amorphous Ga-Zn-O with Ga:Zn = 1:5, Zn atom (neighbours O at 1.81, 1.86 and 2.03 Å; nearest metal Zn at 2.76 Å; 4.17 Å from the defect) at an O vacancy (charge +1; the missing O was bonded to 4 Zn; nearest metals Zn at 1.8 Å, Zn at 1.9 Å, Zn at 2.0 Å, Zn at 2.4 Å and Zn at 3.1 Å) by r2SCAN meta-GGA (remark: not checked against measurements; a learned potential made the glass; the isotropic part lacks core polarization; this form is never the stable one in HSE06) → isotropic ⁶⁷Zn hyperfine coupling 23.6 MHz, principal ⁶⁷Zn hyperfine value (smallest in size) 23.1 MHz, principal ⁶⁷Zn hyperfine value (middle in size) 23.4 MHz, principal ⁶⁷Zn hyperfine value (largest in size) 24.3 MHz
amorphous In-Zn-O with In:Zn = 1:5, Zn atom (neighbours O at 1.94, 1.96, 1.96 and 2.14 Å; nearest metal Zn at 2.82 Å; 1.97 Å from the defect) at an O vacancy (charge +1; the missing O was bonded to 2 In and 2 Zn; nearest metals Zn at 2.0 Å, In at 2.3 Å, Zn at 2.5 Å, In at 2.9 Å and Zn at 3.3 Å) by LAK on r²SCAN geometries (remark: not checked against measurements; a learned potential made the glass; it may ionize in a larger cell; the isotropic part lacks core polarization; this form is never the stable one in HSE06) → isotropic ⁶⁷Zn hyperfine coupling 49.0 MHz, principal ⁶⁷Zn hyperfine value (smallest in size) 44.9 MHz, principal ⁶⁷Zn hyperfine value (middle in size) 47.1 MHz, principal ⁶⁷Zn hyperfine value (largest in size) 55.1 MHz
amorphous In-Zn-O with In:Zn = 1:3, Zn atom (neighbours O at 1.89, 1.94, 2.00 and 2.05 Å; nearest metal Zn at 2.86 Å; 2.51 Å from the defect) at interstitial H (charge 0; as H on metal; nearest metals Zn at 1.7 Å, Zn at 1.8 Å, Zn at 2.5 Å, Zn at 2.8 Å and Zn at 2.8 Å) by HSE06 on r²SCAN geometries (remark: a learned potential made the glass; the structure isn't a minimum in HSE06; the isotropic part lacks core polarization; this form is never the stable one in HSE06) → isotropic ⁶⁷Zn hyperfine coupling -8.0 MHz, principal ⁶⁷Zn hyperfine value (smallest in size) -7.2 MHz, principal ⁶⁷Zn hyperfine value (middle in size) -7.5 MHz, principal ⁶⁷Zn hyperfine value (largest in size) -9.4 MHz
amorphous multicomponent oxide with In, Ga and Zn cations in a mole ratio of 1:3:6, Zn atom (neighbours O at 1.87, 1.92 and 1.95 Å; nearest metal Zn at 2.86 Å; 2.2 Å from the defect) at an O vacancy (charge +1; the missing O was bonded to 1 Ga and 3 Zn; nearest metals Zn at 1.7 Å, Zn at 1.9 Å, Zn at 2.2 Å, Zn at 2.9 Å and Ga at 2.9 Å) by HSE06 on r²SCAN geometries (remark: not checked against measurements; a learned potential made the glass; the isotropic part lacks core polarization; this form is never the stable one in HSE06) → isotropic ⁶⁷Zn hyperfine coupling 92.0 MHz, principal ⁶⁷Zn hyperfine value (smallest in size) 82.0 MHz, principal ⁶⁷Zn hyperfine value (middle in size) 85.0 MHz, principal ⁶⁷Zn hyperfine value (largest in size) 108 MHz
amorphous In-Zn-O with In:Zn = 1:2, Zn atom (neighbours O at 1.86 and 1.89 Å; nearest metal In at 3.01 Å; 1.89 Å from the defect) at an O vacancy (charge +1; the missing O was bonded to 1 In and 3 Zn; nearest metals Zn at 1.9 Å, Zn at 2.5 Å, In at 2.5 Å, Zn at 2.7 Å and Zn at 3.0 Å) by r2SCAN meta-GGA (remark: not checked against measurements; a learned potential made the glass; the isotropic part lacks core polarization; this form is never the stable one in HSE06) → isotropic ⁶⁷Zn hyperfine coupling 252 MHz, principal ⁶⁷Zn hyperfine value (smallest in size) 242 MHz, principal ⁶⁷Zn hyperfine value (middle in size) 248 MHz, principal ⁶⁷Zn hyperfine value (largest in size) 267 MHz
amorphous In-Ga-Zn oxide (In:Ga:Zn = 2:1:3), Zn atom (neighbours O at 1.90, 1.95 and 1.96 Å; nearest metal Ga at 2.88 Å; 1.91 Å from the defect) at an O vacancy (charge +1; the missing O was bonded to 1 Ga and 3 Zn; nearest metals Ga at 1.8 Å, Zn at 1.9 Å, Zn at 2.4 Å, Zn at 2.4 Å and Zn at 3.3 Å) by LAK on r²SCAN geometries (remark: not checked against measurements; a learned potential made the glass; it may ionize in a larger cell; the isotropic part lacks core polarization; this form is never the stable one in HSE06) → isotropic ⁶⁷Zn hyperfine coupling 122 MHz, principal ⁶⁷Zn hyperfine value (smallest in size) 113 MHz, principal ⁶⁷Zn hyperfine value (middle in size) 113 MHz, principal ⁶⁷Zn hyperfine value (largest in size) 140 MHz
amorphous Ga-Zn-O with Ga:Zn = 2:1, Zn atom (neighbours O at 1.92, 1.95 and 2.01 Å; nearest metal Ga at 2.85 Å; 1.58 Å from the defect) at an O vacancy (charge +1; the missing O was bonded to 2 Ga and 1 Zn; nearest metals Zn at 1.6 Å, Ga at 1.7 Å, Ga at 3.1 Å, Ga at 3.3 Å and Ga at 3.3 Å) by LAK on r²SCAN geometries (remark: not checked against measurements; a learned potential made the glass; the isotropic part lacks core polarization; this form is never the stable one in HSE06) → isotropic ⁶⁷Zn hyperfine coupling 297 MHz, principal ⁶⁷Zn hyperfine value (smallest in size) 285 MHz, principal ⁶⁷Zn hyperfine value (middle in size) 286 MHz, principal ⁶⁷Zn hyperfine value (largest in size) 320 MHz
amorphous multicomponent oxide with In, Ga and Zn cations in a mole ratio of 1:1:4, Zn atom (neighbours O at 1.91, 1.95, 1.97 and 2.06 Å; H at 1.76 Å; nearest metal Ga at 3.08 Å; 1.76 Å from the defect) at interstitial H (charge 0; as H on metal; nearest metals Zn at 1.7 Å, Zn at 1.8 Å, Ga at 3.1 Å, Ga at 3.2 Å and Zn at 3.7 Å) by LAK on r²SCAN geometries (remark: a learned potential made the glass; the structure isn't a minimum in HSE06; the isotropic part lacks core polarization; this form is never the stable one in HSE06) → isotropic ⁶⁷Zn hyperfine coupling -61.4 MHz, principal ⁶⁷Zn hyperfine value (smallest in size) -49.0 MHz, principal ⁶⁷Zn hyperfine value (middle in size) -52.0 MHz, principal ⁶⁷Zn hyperfine value (largest in size) -83.2 MHz
amorphous InGaZnO4 of low density (5.53 g/cm³), Zn atom (neighbours O at 1.89, 1.95, 2.07 and 2.30 Å; H at 1.79 Å; nearest metal Ga at 2.79 Å; 1.79 Å from the defect) at interstitial H (charge 0; as H on metal; nearest metals Zn at 1.8 Å, In at 2.4 Å, Zn at 2.5 Å, In at 2.9 Å and Ga at 3.2 Å) by LAK on r²SCAN geometries (remark: a learned potential made the glass; the isotropic part lacks core polarization; this form is never the stable one in HSE06) → isotropic ⁶⁷Zn hyperfine coupling -72.6 MHz, principal ⁶⁷Zn hyperfine value (smallest in size) -60.6 MHz, principal ⁶⁷Zn hyperfine value (middle in size) -68.0 MHz, principal ⁶⁷Zn hyperfine value (largest in size) -89.1 MHz
amorphous multicomponent oxide with In, Ga and Zn cations in a mole ratio of 1:2:1, Zn atom (neighbours O at 1.96, 1.96, 1.99 and 2.07 Å; nearest metal Ga at 3.00 Å; 4.67 Å from the defect) at an O vacancy (charge +1; the missing O was bonded to 1 In and 2 Ga; nearest metals Ga at 1.8 Å, Ga at 2.3 Å, In at 3.3 Å, In at 3.3 Å and Ga at 3.5 Å) by r2SCAN meta-GGA (remark: not checked against measurements; a learned potential made the glass; the isotropic part lacks core polarization; this form is never the stable one in HSE06) → isotropic ⁶⁷Zn hyperfine coupling 24.0 MHz, principal ⁶⁷Zn hyperfine value (smallest in size) 23.1 MHz, principal ⁶⁷Zn hyperfine value (middle in size) 23.4 MHz, principal ⁶⁷Zn hyperfine value (largest in size) 25.5 MHz
amorphous Ga-Zn-O with Ga:Zn = 1:2, Zn atom (neighbours O at 1.86 and 1.98 Å; nearest metal Zn at 2.69 Å; 4.74 Å from the defect) with the most spin in its sphere at an O vacancy holding one H (charge 0; as H on metal; the missing O was bonded to 1 Ga and 2 Zn; nearest metals Ga at 1.8 Å, Zn at 1.9 Å, Zn at 2.1 Å, Zn at 3.0 Å and Ga at 3.4 Å) by r2SCAN meta-GGA (remark: not checked against measurements; a learned potential made the glass; the isotropic part lacks core polarization; this form is never the stable one in HSE06) → isotropic ⁶⁷Zn hyperfine coupling 547 MHz, principal ⁶⁷Zn hyperfine value (smallest in size) 534 MHz, principal ⁶⁷Zn hyperfine value (middle in size) 538 MHz, principal ⁶⁷Zn hyperfine value (largest in size) 571 MHz
amorphous multicomponent oxide with In, Ga and Zn cations in a mole ratio of 2:1:2, Zn atom (neighbours O at 1.97, 1.98, 1.99 and 2.09 Å; nearest metal Zn at 2.89 Å; 4.09 Å from the defect) at interstitial H (charge 0; as H on metal; nearest metals Zn at 1.7 Å, Ga at 3.0 Å, Zn at 3.4 Å, In at 3.4 Å and In at 3.5 Å) by HSE06 on r²SCAN geometries (remark: a learned potential made the glass; the structure isn't a minimum in HSE06; the isotropic part lacks core polarization; this form is never the stable one in HSE06) → isotropic ⁶⁷Zn hyperfine coupling -2.1 MHz, principal ⁶⁷Zn hyperfine value (smallest in size) -1.4 MHz, principal ⁶⁷Zn hyperfine value (middle in size) -2.3 MHz, principal ⁶⁷Zn hyperfine value (largest in size) -2.7 MHz
amorphous Ga-Zn-O with Ga:Zn = 1:1, Zn atom (neighbours O at 1.94, 1.95 and 1.96 Å; nearest metal Ga at 2.71 Å; 2.39 Å from the defect) at an O vacancy holding two H (charge +1; as H2; the missing O was bonded to 2 Ga and 2 Zn; nearest metals Ga at 1.9 Å, Zn at 2.4 Å, Zn at 3.0 Å, Zn at 3.0 Å and Ga at 3.1 Å) by LAK on r²SCAN geometries (remark: not checked against measurements; a learned potential made the glass; the isotropic part lacks core polarization; this form is never the stable one in HSE06) → isotropic ⁶⁷Zn hyperfine coupling 113 MHz, principal ⁶⁷Zn hyperfine value (smallest in size) 105 MHz, principal ⁶⁷Zn hyperfine value (middle in size) 107 MHz, principal ⁶⁷Zn hyperfine value (largest in size) 126 MHz
amorphous In-Ga-Zn oxide (In:Ga:Zn = 4:2:3), Zn atom (neighbours O at 1.88, 1.99, 2.02 and 2.13 Å; nearest metal Zn at 2.79 Å; 4.58 Å from the defect) at an O vacancy (charge +1; the missing O was bonded to 2 In and 1 Zn; nearest metals In at 2.0 Å, Zn at 2.1 Å, In at 2.2 Å, Ga at 3.5 Å and In at 3.5 Å) by r2SCAN meta-GGA (remark: not checked against measurements; a learned potential made the glass; it may ionize in a larger cell; the isotropic part lacks core polarization; this form is never the stable one in HSE06) → isotropic ⁶⁷Zn hyperfine coupling 26.5 MHz, principal ⁶⁷Zn hyperfine value (smallest in size) 25.4 MHz, principal ⁶⁷Zn hyperfine value (middle in size) 25.6 MHz, principal ⁶⁷Zn hyperfine value (largest in size) 28.4 MHz
amorphous In-Zn-O with In:Zn = 2:1, Zn atom (neighbours O at 1.92, 1.97 and 2.07 Å; nearest metal Zn at 2.70 Å; 1.84 Å from the defect) at an O vacancy (charge +1; the missing O was bonded to 1 In and 2 Zn; nearest metals Zn at 1.8 Å, In at 2.1 Å, Zn at 2.5 Å, In at 3.5 Å and In at 3.5 Å) by r2SCAN meta-GGA (remark: not checked against measurements; a learned potential made the glass; the isotropic part lacks core polarization; this form is never the stable one in HSE06) → isotropic ⁶⁷Zn hyperfine coupling 174 MHz, principal ⁶⁷Zn hyperfine value (smallest in size) 162 MHz, principal ⁶⁷Zn hyperfine value (middle in size) 167 MHz, principal ⁶⁷Zn hyperfine value (largest in size) 194 MHz
amorphous In-Zn-O with In:Zn = 5:1, Zn atom (neighbours O at 1.94, 2.03 and 2.07 Å; H at 1.72 and 1.77 Å; nearest metal Zn at 2.82 Å; 1.72 Å from the defect) at an O vacancy holding two H (charge +1; as two H on metals; the missing O was bonded to 4 In and 1 Zn; nearest metals Zn at 1.9 Å, In at 2.4 Å, In at 2.6 Å, In at 2.8 Å and In at 2.8 Å) by HSE06 on r²SCAN geometries (remark: a learned potential made the glass; the structure isn't a minimum in HSE06; the isotropic part lacks core polarization; this form is never the stable one in HSE06) → isotropic ⁶⁷Zn hyperfine coupling -57.4 MHz, principal ⁶⁷Zn hyperfine value (smallest in size) -44.3 MHz, principal ⁶⁷Zn hyperfine value (middle in size) -58.7 MHz, principal ⁶⁷Zn hyperfine value (largest in size) -69.3 MHz
amorphous multicomponent oxide with In, Ga and Zn cations in a mole ratio of 1:3:2, Zn atom (neighbours O at 1.90, 1.91 and 2.00 Å; H at 1.85 Å; nearest metal Zn at 2.74 Å; 1.66 Å from the defect) at an O vacancy holding two H (charge +1; as one H on metal and a hydroxyl; the missing O was bonded to 2 Ga and 2 Zn; nearest metals Zn at 1.7 Å, Ga at 1.9 Å, Ga at 2.3 Å, Zn at 2.5 Å and Ga at 3.4 Å) by HSE06 on r²SCAN geometries (remark: not checked against measurements; a learned potential made the glass; it may ionize in a larger cell; the isotropic part lacks core polarization; this form is never the stable one in HSE06) → isotropic ⁶⁷Zn hyperfine coupling 144 MHz, principal ⁶⁷Zn hyperfine value (smallest in size) 136 MHz, principal ⁶⁷Zn hyperfine value (middle in size) 137 MHz, principal ⁶⁷Zn hyperfine value (largest in size) 158 MHz
amorphous multicomponent oxide with In, Ga and Zn cations in a mole ratio of 1:1:2, Zn atom (neighbours O at 1.86, 1.94 and 2.24 Å; H at 1.69 Å; nearest metal Ga at 2.77 Å; 1.69 Å from the defect) at an O vacancy holding one H (charge 0; as H on metal; the missing O was bonded to 1 In and 3 Zn; nearest metals Zn at 1.7 Å, In at 1.9 Å, Zn at 2.1 Å, Zn at 2.6 Å and Zn at 3.5 Å) by r2SCAN meta-GGA (remark: not checked against measurements; a learned potential made the glass; it may ionize in a larger cell; the isotropic part lacks core polarization; this form is never the stable one in HSE06) → isotropic ⁶⁷Zn hyperfine coupling -18.0 MHz, principal ⁶⁷Zn hyperfine value (smallest in size) -12.7 MHz, principal ⁶⁷Zn hyperfine value (middle in size) -18.3 MHz, principal ⁶⁷Zn hyperfine value (largest in size) -22.9 MHz